| Compound | Space group | Case | Method | net magnetic moment μ [μB per atom] |
|---|---|---|---|---|
| OsK2Cs2O4(010) slab | C2/m | d_slab = 6.4 Å | r2SCAN+D3(BJ) | 0.22 |
| FeBaSi3(100) slab | I4mm | d_slab = 12.7 Å | HSE06 hybrid DFT | 0.46 |